Calculated properties

## diamond-cubic Ge, F–vacancy complex (F(i)–V(Ge)), at the measured lattice, charge 0, spin 1/2, about Cs symmetry, nucleus: Ge with 4 Ge at 2.44 to 2.47 Å, 6.08 Å from the atom with the most spin, mean of 2 alike
HSE06 hybrid DFT results
remark: sensitive to the k-mesh; the isotropic part lacks core polarization
isotropic hyperfine coupling A_iso of the ⁷³Ge nucleus: -15.4 MHz
uniaxial part (A∥ − A_iso)/2 of the Ge-73 hyperfine tensor: -0.70 MHz

## zincblende SiGe, Ga–Ga complex (Ga(Si)–Ga(Si)), an ordered alloy, charge -1, spin 1/2, about C2v symmetry, nucleus: Ge with 2 Si at 2.37 Å and 2 Ga at 2.44 Å, with the most spin
r²SCAN on HSE06 geometries results
remark: the cell is far too small for this state; the isotropic part lacks core polarization
isotropic hyperfine coupling A_iso of the ⁷³Ge nucleus: 1.31 MHz
uniaxial part (A∥ − A_iso)/2 of the Ge-73 hyperfine tensor: -5.77 MHz